Computed values

Q: What does the RPA on formation and cohesion (on r2SCAN's orbitals) give for Ba2Zn (space group I4/mmm)?
A: The E_coh (RPA) is 1.71 eV atom⁻¹ and the formation energy from exact exchange plus RPA correlation (EXX+RPA) is -0.14 eV atom⁻¹.

Task: estimate the the RPA on formation and cohesion (on r2SCAN's orbitals) result for ScCu4In (space group F-43m).
Answer: E_coh (RPA) 3.54 eV atom⁻¹

Q: What does the RPA on formation and cohesion (on r2SCAN's orbitals) give for HgLi2O4Si (space group I-42m, tetragonal)?
A: The E_coh (RPA) is 4.36 eV atom⁻¹ and the formation energy from exact exchange plus RPA correlation (EXX+RPA) is -2.17 eV atom⁻¹.

Task: estimate the the RPA on formation and cohesion (on r2SCAN's orbitals) result for the yttrium zirconium nitride Y3Zr2N4 (space group C2/m, monoclinic).
Answer: E_coh (RPA) 6.53 eV atom⁻¹

Q: What does the RPA on formation and cohesion (on r2SCAN's orbitals) give for the platinum indium gallium oxide PtIn6Ga2O8 (space group Fm-3m, cubic)?
A: The E_coh (RPA) is 4.36 eV atom⁻¹.

Task: estimate the the RPA on formation and cohesion (on r2SCAN's orbitals) result for intermetallic Nb3Al2 (space group P4/mbm, tetragonal).
Answer: E_coh (RPA) 5.77 eV atom⁻¹ and formation energy from exact exchange plus RPA correlation (EXX+RPA) -0.306 eV atom⁻¹

Q: What does the RPA on formation and cohesion (on r2SCAN's orbitals) give for RaSi (space group Cmcm)?
A: The E_coh (RPA) is 3.24 eV atom⁻¹ and the formation energy from exact exchange plus RPA correlation (EXX+RPA) is -0.316 eV atom⁻¹.

Q: What does the RPA on formation and cohesion (on r2SCAN's orbitals) give for the iridium silicide Ir4Si5 (space group P21/m, monoclinic)?
A: The E_coh (RPA) is 6.33 eV atom⁻¹ and the formation energy from exact exchange plus RPA correlation (EXX+RPA) is -0.628 eV atom⁻¹.

In the lab, Li2SiO3 (Cmc21) shows a formation enthalpy of -1648.5 kJ/mol (298 K).
Q: What does the RPA on formation and cohesion (on r2SCAN's orbitals) give for lithium metasilicate (space group Cmc21, orthorhombic)?
A: The E_coh (RPA) is 5.24 eV atom⁻¹ and the formation energy from exact exchange plus RPA correlation (EXX+RPA) is -2.79 eV atom⁻¹.

Task: estimate the the RPA on formation and cohesion (on r2SCAN's orbitals) result for Ni2In-type GeMnNi.
Answer: E_coh (RPA) 3.83 eV atom⁻¹

Q: What does the RPA on formation and cohesion (on r2SCAN's orbitals) give for the palladium mercury selenide Pd5HgSe (space group P4/mmm, tetragonal)?
A: The E_coh (RPA) is 3.20 eV atom⁻¹ and the formation energy from exact exchange plus RPA correlation (EXX+RPA) is -0.25 eV atom⁻¹.

Q: What does the RPA on formation and cohesion (on r2SCAN's orbitals) give for the copper gallium sulfide Cu3GaS4 (space group I-42m, tetragonal)?
A: The E_coh (RPA) is 3.39 eV atom⁻¹ and the formation energy from exact exchange plus RPA correlation (EXX+RPA) is -0.46 eV atom⁻¹.